{"compound": "Ag7Cd", "space_group": "Fm-3m", "system": "(111) surface plane", "method": "RPBE", "remark": "on the Ag side of (111), next to Ag", "dissociative adsorption barrier of gas-phase H2S (RPBE) [eV]": 0.96, "ETS for H2S dissociation in RPBE [eV]": 0.96, "RPBE dissociative adsorption energy of H2S (adjacent fragments) [eV]": 0.19}
{"compound": "orthorhombic Cu3Ge", "system": "(001) surface plane", "method": "RPBE", "remark": "on (001), next to Cu", "dissociative adsorption barrier of gas-phase H2S (RPBE) [eV]": 0.53, "ETS for H2S dissociation in RPBE [eV]": 0.53, "RPBE dissociative adsorption energy of H2S (adjacent fragments) [eV]": -0.05}